DFT results

r²SCAN run on tetragonal BaIn3Al (I4mm) finished: interband contribution to ε_2 at 3 eV = 14, interband contribution to ε_2 at 5 eV = 3.9
r2SCAN+rVV10 run on monoclinic Tl2YScS4 (P2/m) finished: effective electron mass at 2° to the ab-plane normal = 0.61 m₀, b-axis electron effective mass = 0.78 m₀, m_e* (2° from [100]) = 0.96 m₀
r²SCAN run on monoclinic Sc2PtGa (P2_1/m) finished: C44 = 68.9 GPa, C55 = 35.7 GPa, C66 = 71.2 GPa, C15 = 11.0 GPa, C25 = 6.9 GPa, C35 = -11.0 GPa
r2SCAN+U+rVV10 run on triclinic Ni(N2H5)2(SO4)2 (P-1) finished: S quadrupolar coupling magnitude = 1.93 MHz, highest ν_NQR(S) = 1.02 MHz
r²SCAN run on tetragonal CeNpN2Te (I4mm) finished: total magnetic moment per atom = 0.00 μB/atom
r2SCAN shifted to the HSE06 gap run on rhombohedral YSF (R-3m) finished: direct optical absorption onset E_onset at 1 μm⁻¹ = 4.16 eV, calculated absorption threshold measured from the band-gap energy = 0.77 eV, direct optical absorption onset E_onset at 10 μm⁻¹ = 4.31 eV, linear absorption coefficient (direct transitions, 589 nm) = 0.00 per μm, limiting efficiency of a 0.5-micrometre-thick solar cell based on the direct absorption spectrum = 0.0 %
r²SCAN run on RbNiMnS3 (P21/m) finished: mean atomic volume = 22.8 A^3/atom
r²SCAN run on orthorhombic Hf2Co2Sn (Cmmm) finished: modulus of the Co atomic spin moment with SO coupling = 0.95 μB